Relaxed structures from a DFT study of Ge on As's site in Al2SbAs (P-4m2)

They can include metastable forms and reference structures, such as a clean host or a free molecule. Learned potentials proposed many of the starting structures, and made any amorphous part.

A periodic cell (Al24As11GeSb12, charge -1), relaxed in r2SCAN+rVV10:
48
Lattice="-4.1789 -8.3578 -5.9181 4.1789 -8.3578 5.9181 -8.3578 4.1789 5.9181" pbc="T T T"
As -6.276 -6.275 -2.984
Ge -2.088 -6.271 -2.959
As -2.086 -10.449 -2.947
Al -2.087 -12.536 -1.616
Al -6.256 -8.347 -1.599
Al -2.085 -8.331 -1.626
Al -6.259 -4.199 -1.607
Al -2.089 -4.211 -1.627
Sb -0.014 -12.553 -0.008
Sb -4.173 -12.535 0.001
Sb -8.353 -8.356 -0.002
Sb -4.167 -8.368 0.009
Sb -0.008 -8.373 0.01
Sb -8.341 -4.173 -0.012
Sb -4.168 -4.164 0.006
Sb -0.009 -4.158 0.007
Al 0.033 -14.631 1.614
Al 0.015 -10.463 1.59
Al -4.188 -10.447 1.606
Al -8.365 -6.258 1.592
Al -4.183 -6.263 1.585
Al 0.005 -6.264 1.572
Al -8.389 -2.092 1.614
Al -4.178 -2.087 1.605
Al 0.018 -2.077 1.596
As -2.082 -6.262 2.945
As -6.264 -2.083 2.948
As -6.275 -10.456 2.969
As -2.082 -10.459 2.954
As 2.088 -10.449 2.968
As -6.27 -6.264 2.958
As 2.085 -6.271 2.952
As -2.078 -2.083 2.959
Al -6.275 -12.548 4.33
Al -6.272 -8.354 4.323
Al -2.089 -8.356 4.299
Al 2.09 -8.363 4.302
Al -6.282 -4.167 4.316
Al -2.085 -4.176 4.313
Al -6.281 -0.007 4.323
Sb -4.164 -8.371 5.903
Sb 0 -8.358 5.913
Sb 4.162 -8.35 5.912
Sb -4.179 -4.182 5.912
Al -4.196 -6.28 7.504
Al -0.015 -6.271 7.516
Al -4.18 -2.091 7.511
As -2.106 -6.275 8.875

A periodic cell (Al24As11GeSb12, charge +1), relaxed in r2SCAN+rVV10:
48
Lattice="-4.1789 -8.3578 -5.9181 4.1789 -8.3578 5.9181 -8.3578 4.1789 5.9181" pbc="T T T"
As -6.292 -6.28 -2.98
Al -2.102 -12.522 -1.607
Al -6.272 -8.354 -1.6
Al -2.099 -8.333 -1.56
Al -6.26 -4.205 -1.612
Al -2.092 -4.215 -1.559
Sb -8.352 -8.352 0.013
Sb -4.193 -8.362 0.011
Sb -8.334 -4.167 -0.01
Sb -4.188 -4.174 0.009
Sb 0.007 -4.168 0.017
Al -4.192 -10.457 1.626
Al 0.003 -10.478 1.65
Al -8.345 -6.252 1.619
Al -4.183 -6.266 1.623
Al 0.013 -6.265 1.631
Al -4.172 -2.088 1.627
Al 0.004 -2.059 1.637
Al 0.007 -14.643 1.662
Al -8.348 -2.103 1.657
Ge -10.439 -2.079 2.933
As -6.272 -10.454 2.984
As -2.095 -10.456 2.962
As 2.091 -10.472 2.976
As -6.266 -6.265 2.982
As -2.083 -6.271 2.957
As -10.438 -6.238 2.957
As -6.246 -2.084 2.981
As -2.084 -2.092 2.969
Al -6.261 -12.54 4.332
Al -6.256 -8.362 4.33
Al -2.089 -8.358 4.31
Al 2.07 -8.358 4.317
Al -6.255 -4.172 4.327
Al -2.09 -4.184 4.317
Al -6.264 -0.001 4.335
Sb -8.371 -8.363 5.891
Sb -4.162 -8.369 5.917
Sb -0.01 -8.369 5.915
Sb -8.348 -4.19 5.922
Sb -4.171 -4.193 5.93
Sb -0.005 -4.178 5.913
Al -4.181 -6.285 7.55
Al -0.024 -6.274 7.526
Al -4.165 -2.09 7.534
As -2.098 -6.274 8.899
As -6.258 -2.091 8.876
Sb -4.197 -4.176 11.807

A periodic cell (Al24As11GeSb12, atomic moments summing to 0.5 μB), relaxed in r2SCAN+rVV10:
48
Lattice="-4.1789 -8.3578 -5.9181 4.1789 -8.3578 5.9181 -8.3578 4.1789 5.9181" pbc="T T T"
As -6.285 -6.274 -2.988
Al -2.1 -12.529 -1.619
Al -6.264 -8.346 -1.604
Al -2.096 -8.318 -1.602
Al -6.26 -4.198 -1.616
Al -2.089 -4.199 -1.6
Sb -4.179 -8.361 0.005
Sb -8.353 -8.347 0
Sb -8.337 -4.165 -0.016
Sb -4.177 -4.163 0
Sb 0.001 -4.155 0.002
Al 0.02 -14.629 1.636
Al 0.006 -10.466 1.613
Al -4.191 -10.449 1.605
Al -4.185 -6.258 1.593
Al 0.006 -6.259 1.595
Al -8.36 -6.249 1.598
Al -8.367 -2.089 1.621
Al -4.178 -2.084 1.606
Al 0.011 -2.062 1.617
As -2.085 -6.261 2.943
Ge -10.439 -2.075 2.938
As -2.091 -10.453 2.95
As 2.09 -10.455 2.961
As -6.274 -10.45 2.967
As -6.271 -6.259 2.96
As -10.441 -6.25 2.965
As -6.257 -2.078 2.956
As -2.084 -2.082 2.956
Al -6.265 -12.539 4.322
Al -6.26 -8.353 4.315
Al -2.086 -8.351 4.295
Al 2.079 -8.357 4.301
Al -6.268 -4.165 4.312
Al -2.09 -4.174 4.308
Al -6.27 0.001 4.32
Sb -8.37 -8.364 5.888
Sb -4.161 -8.362 5.901
Sb -0.004 -8.36 5.906
Sb -8.36 -4.188 5.913
Sb -4.178 -4.18 5.915
Sb -0.003 -4.177 5.91
Al -4.187 -6.276 7.515
Al -0.02 -6.271 7.512
Al -4.174 -2.083 7.513
As -2.102 -6.269 8.877
As -6.267 -2.087 8.863
Sb -4.196 -4.168 11.809

A periodic cell (Al48As23GeSb24, atomic moments summing to 0.5 μB), relaxed in r2SCAN+rVV10:
96
Lattice="0 8.3578 11.8363 8.3578 -12.5367 0 8.3578 12.5367 0" pbc="T T T"
Al 8.39 -10.451 1.619
Al 8.371 -6.285 1.591
Al 4.173 -2.078 1.593
Al 8.358 -2.09 1.594
Al 12.542 -2.091 1.595
Al 4.154 2.088 1.619
Al 8.362 2.091 1.6
Al 12.539 2.089 1.599
Al 4.173 6.255 1.594
Al 8.357 6.269 1.588
Al 12.545 6.266 1.587
Al 8.37 10.46 1.594
Ge 2.092 2.095 2.946
As 6.278 2.091 2.942
As 10.449 2.088 2.95
As 14.621 2.089 2.941
As 10.449 6.262 2.945
As 6.274 -6.274 2.951
As 10.449 -6.263 2.961
As 6.265 -2.086 2.955
As 10.448 -2.083 2.953
As 6.268 6.266 2.951
As 10.448 10.445 2.962
As 6.274 10.452 2.953
Al 6.27 -4.182 4.311
Al 10.447 -4.177 4.313
Al 2.089 0.029 4.302
Al 6.258 0.009 4.318
Al 10.447 0.004 4.321
Al 14.636 0.009 4.318
Al 2.091 4.151 4.305
Al 6.26 4.17 4.317
Al 10.448 4.174 4.313
Al 14.637 4.169 4.316
Al 6.269 8.357 4.313
Al 10.447 8.351 4.307
Sb 8.363 -8.341 5.918
Sb 8.356 -4.181 5.91
Sb 4.168 -0.01 5.917
Sb 8.351 0.001 5.909
Sb 12.54 -0.003 5.909
Sb 4.172 4.197 5.917
Sb 8.357 4.181 5.905
Sb 12.537 4.18 5.905
Sb 4.178 8.355 5.908
Sb 8.359 8.361 5.907
Sb 12.533 8.359 5.905
Sb 8.364 12.528 5.917
Al 8.354 -6.267 7.522
Al 8.361 -2.091 7.509
Al 4.181 2.092 7.499
Al 8.36 2.09 7.508
Al 12.541 2.089 7.508
Al 4.192 6.27 7.522
Al 8.364 6.265 7.507
Al 12.537 6.265 7.505
Al 4.183 10.445 7.511
Al 8.354 10.446 7.517
Al 12.545 10.442 7.516
Al 8.363 14.632 7.499
As 6.271 -2.094 8.873
As 10.449 -2.091 8.869
As 6.265 2.096 8.863
As 10.449 2.089 8.868
As 2.093 6.271 8.874
As 6.283 6.267 8.874
As 10.449 6.267 8.869
As 14.615 6.266 8.87
As 6.268 10.443 8.875
As 10.448 10.445 8.871
As 6.275 14.631 8.861
As 10.45 14.629 8.869
Al 6.269 0.004 10.223
Al 10.448 -0.003 10.242
Al 2.09 4.18 10.237
Al 6.271 4.176 10.235
Al 10.448 4.173 10.236
Al 14.624 4.176 10.232
Al 14.622 8.349 10.231
Al 2.089 8.36 10.246
Al 6.27 8.351 10.233
Al 10.447 8.354 10.237
Al 6.267 12.544 10.225
Al 10.448 12.539 10.233
Sb 8.345 -0.01 11.818
Sb 4.18 4.185 11.831
Sb 8.358 4.176 11.832
Sb 12.536 4.175 11.831
Sb 4.19 8.366 11.821
Sb 8.357 8.361 11.831
Sb 12.534 8.359 11.83
Sb 16.699 8.366 11.818
Sb 4.19 12.529 11.819
Sb 8.355 12.536 11.825
Sb 12.537 12.533 11.825
Sb 8.354 16.724 11.829

A periodic cell (Al48As23GeSb24, charge -1), relaxed in r2SCAN+rVV10:
96
Lattice="0 8.3578 11.8363 8.3578 -12.5367 0 8.3578 12.5367 0" pbc="T T T"
Sb 4.18 -4.178 0.003
Sb 8.355 -4.18 0.001
Sb 12.538 -4.182 0.004
Sb 8.356 0.005 0.001
Sb 12.537 0.004 0
Al 8.392 -10.446 1.623
Al 8.369 -6.279 1.591
Al 4.167 -2.08 1.595
Al 8.354 -2.086 1.596
Al 12.541 -2.086 1.597
Al 4.148 2.09 1.622
Al 8.36 2.091 1.603
Al 12.536 2.09 1.602
Al 4.168 6.254 1.591
Al 8.352 6.264 1.591
Al 12.541 6.261 1.591
Al 8.369 10.456 1.593
As 6.279 2.089 2.948
As 14.616 2.089 2.948
As 6.273 -6.271 2.957
As 10.446 -6.252 2.968
As 6.263 -2.087 2.96
As 10.447 -2.08 2.959
Ge 2.092 2.089 2.959
As 10.447 2.089 2.959
As 6.263 6.266 2.958
As 10.446 6.258 2.953
As 10.445 10.431 2.971
As 6.273 10.45 2.961
Al 6.269 -4.18 4.322
Al 10.444 -4.171 4.319
Al 2.09 0.029 4.294
Al 6.253 0.01 4.325
Al 10.447 0.005 4.327
Al 14.636 0.01 4.326
Al 2.088 4.151 4.29
Al 6.254 4.169 4.322
Al 10.447 4.174 4.32
Al 14.638 4.169 4.322
Al 10.445 8.347 4.315
Al 6.267 8.357 4.322
Sb 8.358 -4.177 5.924
Sb 4.166 -0.015 5.925
Sb 8.352 -0.001 5.915
Sb 12.54 -0.001 5.919
Sb 0.012 4.195 5.918
Sb 4.165 4.193 5.918
Sb 8.354 4.176 5.909
Sb 12.54 4.174 5.91
Sb 4.177 8.357 5.92
Sb 8.359 8.356 5.92
Sb 12.534 8.354 5.917
Sb 8.369 12.521 5.922
Al 8.35 -6.272 7.52
Al 8.358 -2.087 7.519
Al 4.175 2.093 7.495
Al 8.357 2.091 7.512
Al 12.537 2.091 7.514
Al 4.186 6.264 7.519
Al 8.36 6.262 7.508
Al 12.534 6.261 7.507
Al 4.178 10.447 7.518
Al 8.349 10.448 7.52
Al 12.545 10.446 7.519
Al 8.362 14.63 7.493
As 6.271 -2.097 8.885
As 10.447 -2.09 8.883
As 6.261 2.096 8.866
As 10.446 2.091 8.878
As 2.089 6.272 8.878
As 6.279 6.268 8.876
As 10.447 6.269 8.877
As 14.614 6.268 8.876
As 6.264 10.44 8.886
As 10.447 10.442 8.878
As 6.276 14.633 8.866
As 10.446 14.627 8.872
Al 6.271 0.009 10.23
Al 2.09 4.179 10.238
Al 6.266 4.179 10.237
Al 10.447 4.179 10.243
Al 14.624 4.178 10.238
Al 6.264 8.348 10.244
Al 14.63 8.348 10.244
Al 10.446 8.357 10.245
Al 6.265 12.546 10.23
Al 10.445 12.538 10.236
Al 10.445 0.001 10.252
Al 2.089 8.356 10.254
Sb 8.349 -4.168 11.834
Sb 8.343 -0.011 11.828
Sb 4.188 8.367 11.833
Sb 4.192 12.523 11.825
Sb 8.355 12.532 11.83
Sb 12.538 12.53 11.827
Sb 8.357 16.716 11.835

A periodic cell (Al24As11GeSb12, charge +1), relaxed in HSE06:
48
Lattice="-4.1789 -8.3578 -5.9181 4.1789 -8.3578 5.9181 -8.3578 4.1789 5.9181" pbc="T T T"
As -6.297 -6.279 -2.971
Al -2.111 -12.533 -1.595
Al -6.275 -8.356 -1.592
Al -2.107 -8.338 -1.555
Al -6.259 -4.203 -1.603
Al -2.098 -4.203 -1.535
Sb -8.351 -8.353 0.018
Sb -4.196 -8.359 0.011
Sb -8.334 -4.173 -0.007
Sb -4.194 -4.176 0.018
Al -4.19 -10.458 1.614
Al -8.345 -6.254 1.611
Al -4.183 -6.267 1.614
Al 0.008 -6.264 1.633
Al -8.341 -2.105 1.642
Al -4.174 -2.085 1.616
Al 0 -2.062 1.641
Al -0.001 -14.645 1.664
Al -0.004 -10.476 1.653
Ge -10.434 -2.064 2.924
As -6.27 -10.454 2.978
As -2.101 -10.455 2.967
As 2.095 -10.473 2.969
As -6.266 -6.265 2.978
As -2.088 -6.273 2.962
As -10.436 -6.244 2.962
As -6.245 -2.085 2.981
As -2.09 -2.092 2.971
Al -6.253 -12.538 4.332
Al -6.247 -8.363 4.326
Al -2.086 -8.358 4.316
Al 2.066 -8.362 4.327
Al -6.247 -4.175 4.329
Al -2.091 -4.184 4.322
Al -6.253 0 4.335
Sb -8.363 -8.356 5.884
Sb -4.162 -8.366 5.919
Sb -0.011 -8.366 5.916
Sb -8.35 -4.186 5.909
Sb -4.17 -4.19 5.933
Sb -0.01 -4.179 5.915
Sb -8.341 0.008 5.93
Al -4.174 -6.282 7.54
Al -0.021 -6.275 7.518
Al -4.166 -2.089 7.527
As -2.094 -6.272 8.898
As -6.258 -2.096 8.875
Sb -4.193 -4.182 11.801

A periodic cell (Al24As11GeSb12, net moment 1 μB), relaxed in HSE06:
48
Lattice="-4.1789 -8.3578 -5.9181 4.1789 -8.3578 5.9181 -8.3578 4.1789 5.9181" pbc="T T T"
As -6.29 -6.272 -2.98
Al -2.106 -12.529 -1.61
Al -6.269 -8.347 -1.597
Al -2.107 -8.328 -1.593
Al -6.26 -4.196 -1.605
Al -2.096 -4.198 -1.58
Sb -4.187 -8.357 0.008
Sb -8.355 -8.348 0.003
Sb -8.339 -4.169 -0.016
Sb -4.184 -4.164 0.009
Al 0.012 -14.636 1.638
Al -0.001 -10.463 1.618
Al -4.189 -10.449 1.594
Al -8.355 -6.251 1.584
Al -4.184 -6.259 1.587
Al 0.005 -6.259 1.6
Al -8.361 -2.092 1.607
Al -4.177 -2.08 1.598
Al 0.005 -2.064 1.613
As -2.087 -6.263 2.948
Ge -10.434 -2.068 2.931
As -2.097 -10.452 2.956
As -6.273 -10.449 2.961
As -10.439 -6.251 2.956
As -6.269 -6.26 2.957
As -6.254 -2.078 2.955
As -2.087 -2.082 2.96
Al -6.257 -12.536 4.321
Al -6.251 -8.354 4.313
Al -2.087 -8.351 4.305
Al 2.072 -8.357 4.308
Al -6.257 -4.166 4.311
Al -2.091 -4.175 4.313
Al -6.261 0.002 4.32
Sb -8.364 -8.357 5.884
Sb -4.163 -8.36 5.905
Sb -0.007 -8.358 5.91
Sb -8.356 -4.182 5.902
Sb -4.175 -4.179 5.917
Sb -0.007 -4.177 5.913
Sb -8.349 0.018 5.919
Al -4.182 -6.274 7.505
Al -0.019 -6.27 7.504
Al -4.173 -2.084 7.502
As -6.265 -6.276 8.876
As -2.1 -6.267 8.877
As -6.263 -2.087 8.865
Sb -4.193 -4.173 11.801

A periodic cell (Al24As11GeSb12, charge -1), relaxed in HSE06:
48
Lattice="-4.1789 -8.3578 -5.9181 4.1789 -8.3578 5.9181 -8.3578 4.1789 5.9181" pbc="T T T"
As -6.276 -6.276 -2.983
Ge -2.089 -6.271 -2.958
As -2.087 -10.449 -2.946
Al -2.087 -12.536 -1.607
Al -6.257 -8.347 -1.589
Al -2.084 -8.331 -1.616
Al -6.258 -4.2 -1.597
Al -2.088 -4.211 -1.617
Sb -0.014 -12.553 -0.009
Sb -4.173 -12.535 -0.001
Sb -8.355 -8.355 -0.002
Sb -4.167 -8.368 0.007
Sb -0.007 -8.373 0.009
Sb -8.341 -4.173 -0.011
Sb -4.168 -4.164 0.004
Sb -0.009 -4.158 0.006
Al 0.032 -14.631 1.605
Al 0.015 -10.464 1.58
Al -4.187 -10.447 1.596
Al -8.365 -6.259 1.584
Al -4.182 -6.263 1.574
Al 0.004 -6.263 1.563
Al -8.389 -2.092 1.605
Al -4.177 -2.088 1.595
Al 0.017 -2.077 1.587
As -2.082 -6.263 2.946
As -6.263 -2.084 2.948
As -6.275 -10.456 2.969
As -2.082 -10.459 2.955
As 2.087 -10.449 2.969
As -6.268 -6.263 2.958
As 2.084 -6.271 2.952
As -2.078 -2.083 2.961
Al -6.274 -12.548 4.34
Al -6.273 -8.354 4.331
Al -2.089 -8.355 4.31
Al 2.091 -8.363 4.312
Al -6.281 -4.167 4.326
Al -2.085 -4.176 4.323
Al -6.281 -0.007 4.331
Sb -4.166 -8.37 5.903
Sb 0 -8.359 5.911
Sb 4.163 -8.35 5.911
Sb -4.18 -4.183 5.913
Al -4.196 -6.281 7.496
Al -0.015 -6.271 7.505
Al -4.181 -2.091 7.503
As -2.104 -6.275 8.875

A periodic cell (Al24As11GeSb12, charge +1), relaxed in DD-RSH-CAM:
48
Lattice="-4.1789 -8.3578 -5.9181 4.1789 -8.3578 5.9181 -8.3578 4.1789 5.9181" pbc="T T T"
As -6.299 -6.28 -2.972
Al -2.11 -12.534 -1.597
Al -6.274 -8.356 -1.593
Al -2.105 -8.342 -1.556
Al -6.259 -4.204 -1.606
Al -2.096 -4.199 -1.537
Sb -8.351 -8.352 0.017
Sb -4.195 -8.361 0.01
Sb -8.332 -4.173 -0.009
Sb -4.194 -4.175 0.016
Al -4.191 -10.458 1.617
Al -8.346 -6.254 1.614
Al -4.184 -6.267 1.616
Al 0.009 -6.265 1.632
Al -8.338 -2.104 1.643
Al -4.173 -2.085 1.619
Al 0.001 -2.062 1.641
Al -0.005 -14.644 1.661
Al -0.003 -10.476 1.652
Ge -10.435 -2.066 2.927
As -6.271 -10.454 2.98
As -2.1 -10.455 2.966
As 2.094 -10.47 2.97
As -6.266 -6.265 2.979
As -2.087 -6.272 2.96
As -10.436 -6.246 2.963
As -6.243 -2.085 2.982
As -2.088 -2.092 2.971
Al -6.254 -12.539 4.333
Al -6.248 -8.362 4.326
Al -2.086 -8.357 4.313
Al 2.067 -8.361 4.324
Al -6.25 -4.174 4.329
Al -2.091 -4.184 4.32
Al -6.255 0 4.335
Sb -8.365 -8.357 5.883
Sb -4.161 -8.366 5.916
Sb -0.011 -8.367 5.915
Sb -8.35 -4.188 5.912
Sb -4.17 -4.19 5.932
Sb -0.009 -4.179 5.914
Sb -8.341 0.01 5.931
Al -4.175 -6.283 7.542
Al -0.023 -6.275 7.519
Al -4.166 -2.089 7.529
As -2.095 -6.273 8.899
As -6.258 -2.096 8.875
Sb -4.195 -4.182 11.801

A periodic cell (Al24As11GeSb12, net moment 1 μB), relaxed in DD-RSH-CAM:
48
Lattice="-4.1789 -8.3578 -5.9181 4.1789 -8.3578 5.9181 -8.3578 4.1789 5.9181" pbc="T T T"
As -6.292 -6.273 -2.981
Al -2.106 -12.529 -1.612
Al -6.269 -8.347 -1.598
Al -2.104 -8.332 -1.592
Al -6.259 -4.197 -1.608
Al -2.095 -4.193 -1.581
Sb -4.187 -8.359 0.008
Sb -8.355 -8.347 0.003
Sb -8.338 -4.169 -0.017
Sb -4.184 -4.163 0.008
Al 0.009 -14.635 1.635
Al 0 -10.464 1.618
Al -4.19 -10.449 1.597
Al -8.356 -6.25 1.587
Al -4.184 -6.259 1.588
Al 0.005 -6.259 1.599
Al -8.357 -2.092 1.607
Al -4.176 -2.08 1.6
Al 0.006 -2.063 1.614
As -2.087 -6.263 2.947
Ge -10.436 -2.07 2.934
As -2.096 -10.453 2.955
As -6.274 -10.449 2.962
As -10.439 -6.253 2.957
As -6.269 -6.26 2.958
As -6.252 -2.078 2.956
As -2.086 -2.082 2.96
Al -6.258 -12.536 4.321
Al -6.253 -8.353 4.313
Al -2.086 -8.351 4.302
Al 2.073 -8.355 4.307
Al -6.259 -4.166 4.311
Al -2.09 -4.175 4.312
Al -6.262 0.002 4.32
Sb -8.366 -8.357 5.883
Sb -4.162 -8.36 5.903
Sb -0.006 -8.358 5.908
Sb -8.356 -4.184 5.905
Sb -4.175 -4.179 5.916
Sb -0.006 -4.176 5.912
Sb -8.35 0.019 5.92
Al -4.183 -6.275 7.507
Al -0.02 -6.27 7.505
Al -4.173 -2.084 7.503
As -6.266 -6.274 8.876
As -2.1 -6.268 8.877
As -6.263 -2.087 8.864
Sb -4.194 -4.173 11.801

A periodic cell (Al24As11GeSb12, charge -1), relaxed in DD-RSH-CAM:
48
Lattice="-4.1789 -8.3578 -5.9181 4.1789 -8.3578 5.9181 -8.3578 4.1789 5.9181" pbc="T T T"
As -6.276 -6.276 -2.983
Ge -2.089 -6.271 -2.958
As -2.087 -10.449 -2.946
Al -2.087 -12.536 -1.609
Al -6.257 -8.347 -1.591
Al -2.084 -8.331 -1.618
Al -6.258 -4.2 -1.599
Al -2.088 -4.211 -1.619
Sb -0.014 -12.553 -0.009
Sb -4.173 -12.535 -0.001
Sb -8.355 -8.355 -0.002
Sb -4.167 -8.368 0.007
Sb -0.007 -8.374 0.009
Sb -8.341 -4.173 -0.011
Sb -4.168 -4.164 0.005
Sb -0.009 -4.158 0.006
Al 0.032 -14.631 1.606
Al 0.015 -10.464 1.582
Al -4.187 -10.447 1.597
Al -8.365 -6.259 1.586
Al -4.182 -6.263 1.575
Al 0.003 -6.263 1.564
Al -8.39 -2.092 1.606
Al -4.177 -2.087 1.597
Al 0.017 -2.077 1.588
As -2.082 -6.263 2.946
As -6.263 -2.084 2.948
As -6.275 -10.456 2.969
As -2.082 -10.459 2.955
As 2.087 -10.449 2.969
As -6.268 -6.263 2.958
As 2.084 -6.271 2.952
As -2.078 -2.083 2.961
Al -6.274 -12.548 4.339
Al -6.273 -8.354 4.33
Al -2.089 -8.355 4.308
Al 2.091 -8.363 4.311
Al -6.281 -4.167 4.324
Al -2.085 -4.176 4.321
Al -6.281 -0.007 4.33
Sb -4.166 -8.37 5.903
Sb 0 -8.359 5.911
Sb 4.163 -8.35 5.911
Sb -4.18 -4.182 5.913
Al -4.196 -6.281 7.498
Al -0.015 -6.271 7.506
Al -4.181 -2.091 7.504
As -2.104 -6.275 8.875
